r²SCAN+rVV10 run on TaNi3 in Pm-3n, no. 223 finished: density of states within about 0.4 eV of the Fermi level = 0.830 states/eV per atom
r2SCAN meta-GGA run on TiTa2Mo in Immm, no. 71 finished: formation energy = -0.07 eV/atom
DFT (PBEsol) run on CoAl2TeO8 in Cmmm, no. 65 finished: lowest optical phonon at the zone centre (negative if imaginary) = 148.9 cm⁻¹
HSE06 hybrid DFT run on VCr3 in P4/mmm, no. 123, neutral vacant vanadium site (Va_V), vanadium-rich, 32 atoms/cell (remark: doubtful: it includes the strain energy of another functional's geometry) finished: formation energy = 4.72 eV
r2SCAN meta-GGA run on VRuNiGa in I-4m2 finished: volume = 12.7 Å³/atom
DFT (PBEsol) run on Mg4CdTe5 in R3m, neutral Te vacancy (site 2 of 5), 30-atom cell, from the pure elements finished: formation energy = 3.46 eV
HSE06 hybrid DFT run on RuCo2GeSi2 in P4mm, no. 99, (110) surface plane, 8.1 Å thick film finished: density of states within about 0.2 eV of the Fermi level = 0.250 states/eV per atom, spin polarisation near the Fermi level = -11.94 %, largest spin moment on one atom = 1.312 μB
HSE06 hybrid DFT run on Mn2Rh6B in Fm-3m, no. 225 finished: net magnetic moment = 1.03 μB/atom
PBEsol+DMFT run on MnCo2Sn in Fm-3m, no. 225, Co-site Ga (GaCo), dopant: Ga, 12.5% finished: largest lasting moment of a d shell in the paramagnet = 3.466 μB, largest instantaneous moment of a d shell = 3.627 μB
r2SCAN meta-GGA run on Ag6Cu in R-3, neutral Cu-on-Ag antisite, 28-atom cell, Cu-rich finished: formation energy = 0.40 eV
optB86b-vdW run on iron disilicide (FeSi2) in P4/mmm, no. 123 finished: density of states within about 0.2 eV of the Fermi level = 0.404 states/eV per atom, mean Fermi velocity = 2.300 10⁵ m/s
DFT (PBEsol) run on IrCoCuAl, (110)-cut slab, t ≈ 8 Å, outermost Al atoms replaced with Ga finished: mean distance to the nearest neighbour = 2.501 Å, height between the outermost atoms = 6.668 Å, distance from a replaced site to the nearest atom of the rest of the film = 2.538 Å
DFT-LDA run on MgCd2ZnTe4 in Pm, no. 6, Zn-site Ag (AgZn), sublattice concentration 1/4 (remark: doubtful: it includes the strain energy of another functional's geometry) finished: substitution energy = 1.20 eV
HSE12s run on B11 TiAu finished: density of states within about 0.4 eV of the Fermi level = 0.394 states/eV per atom
DFT (PBEsol) run on Y3Ag4InS8 in C2/m, no. 12, Ag-site Hg (HgAg) (site 1 of 3), sublattice concentration 1/8 (remark: doubtful) finished: substitution energy = 0.52 eV
MACE-MPA-0 (machine-learned potential) run on Hf4CN in Cmmm, no. 65 finished: lowest optical phonon at the zone centre (negative if imaginary) = 28.09 cm⁻¹
DFT-LDA run on CsCdN3O6 in R3, no. 146, neutral N interstitial (N_i), 33-site supercell finished: net spin moment of the cell = 1 μB, largest spin moment on one atom = 0.280 μB
DFT (PBEsol) run on barium disilicide (BaSi2) in P4332, no. 212, Ba-site Sc (ScBa), sublattice concentration 1/8 finished: calculated gap between filled and empty levels = 0.000 eV
DFT-LDA run on ScAgSe2 in P-3m1, (10-10) surface, 10.0 Å film (remark: doubtful: it includes the strain energy of another functional's geometry) finished: surface energy = 0.73 J/m2
DFT (PBEsol) run on BaNi3P2 in C2/m, no. 12 finished: density of states within about 0.4 eV of the Fermi level = 0.660 states/eV per atom, shear modulus (Hill average) = 47.34 GPa, Young's modulus (Hill average) = 121.4 GPa, Poisson's ratio (Hill average) = 0.282, longitudinal speed of sound in a polycrystal = 4.890 km/s, transverse speed of sound in a polycrystal = 2.695 km/s
PBEsol+DMFT run on VW2GeSi5 in Fmm2, no. 42, (100) surface plane, 6.8 Å thick film finished: largest lasting moment of a d shell in the paramagnet = 1.505 μB, largest instantaneous moment of a d shell = 2.332 μB
WC run on Hf6PtP2 in P-62m, (10-10) surface, 19.0 Å film (remark: doubtful: it includes the strain energy of another functional's geometry) finished: surface energy = 1.80 J/m2
HISS run on Zr2TiS6, neutral S vacancy (next to 2 Ti and 1 Zr) in a sheet, 27-atom cell finished: net spin moment of the cell = 2 μB, largest spin moment on one atom = 0.792 μB
r2SCAN meta-GGA run on Ni3ZnAl2 in P4/mmm, no. 123, Al-site Cu (CuAl), sublattice concentration 1/8 finished: substitution energy = 1.33 eV
r²SCANh run on MgSc2SnO6 in R3, Ag substituting for Mg, 1 in 4 finished: calculated widest gap near the Fermi level = 3.205 eV, calculated gap between filled and empty levels = 0.000 eV, net spin moment of the cell = 1 μB, largest spin moment on one atom = 0.453 μB
TM run on lead dioxide (PbO2) in C2/m, no. 12, (001) surface plane, 8.4 Å thick film finished: calculated band gap = 0.37 eV; vs measured: bulk PbO2 (β, P42/mnm): optical gap = 1.7 eV
SevenNet-l3i5 (machine-learned potential) run on BeZn3SeTe3 in Cm, (010) surface, 8.3 Å film finished: surface energy = 0.21 J/m2
DFT (PBEsol) run on NbSiSb in P4/nmm, (101) surface, 6.6 Å film finished: surface energy = 1.83 J/m2
HISS run on ScNi2Au in P4/mmm, no. 123, neutral Sc-on-Au antisite defect (ScAu), 32-site supercell finished: density of states within about 0.4 eV of the Fermi level = 0.258 states/eV per atom
PBEsol+DMFT run on α-molybdenum diboride in P6/mmm, no. 191, Mo-site Zr (ZrMo), dopant: Zr, 25% finished: largest lasting moment of a d shell in the paramagnet = 0.156 μB, largest instantaneous moment of a d shell = 1.742 μB
r2SCAN meta-GGA run on Fe4Si7Ge in Imm2, no. 44 finished: hole mass (harmonic mean over directions) = 0.284 m_e, shear modulus (Hill average) = 78.16 GPa, Young's modulus (Hill average) = 198.8 GPa, energy of mixing from FeGe2 and FeSi2 in the P42/mnm structure = 7.596 meV/atom, Poisson's ratio (Hill average) = 0.272, longitudinal speed of sound in a polycrystal = 7.346 km/s
DFT-LDA run on Ga7P3As4 in R3, no. 146, Ga-site Hg (HgGa) (site 3 of 3), sublattice concentration 1/14 finished: calculated widest gap near the Fermi level = 0.597 eV, calculated gap between filled and empty levels = 0.000 eV